Ba8PtAu2Zn [P2/m] by r²SCAN → saturation magnetization 0.006 T, degree of spin polarisation at the Fermi energy 4 %